Simulation summary

## Mg2Sn3Se8 (P213), Li interstitial
r2SCAN+rVV10 results
excess volume of the cell with one added Li atom over the pristine cell: 12.7 Å^3
change in total magnetic moment of the cell on adding one Li atom: 0.00 μ_B

## ordered Li2SrGe0.8Si0.2O4 (P1), Li self-interstitial
r2SCAN results
excess volume of the cell with one added Li atom over the pristine cell: 11.9 Å^3

## Mg25SnSe27 (I4mm), Li interstitial
r2SCAN+rVV10 results
excess volume of the cell with one added Li atom over the pristine cell: 2.7 Å^3
change in total magnetic moment of the cell on adding one Li atom: 0.88 μ_B